Calculated properties

* transition state of the gas-phase silylation Pt(MeCp)(CH3)3 + SiHCl3 → Pt(SiCl3)(MeCp)(CH3)2 + CH4, singlet pathway: ωB97X-D3(BJ) r(Pt–C) for the bond being broken 2.16 Å, MBO of the breaking Pt–C bond 0.75, r(H–Si) for the bond being broken 2.26 Å, MBO of the breaking H–Si bond 0.10, d(Pt–Si) of the forming bond 2.26 Å, Mayer's bond order for the nascent platinum-silicon bond 0.86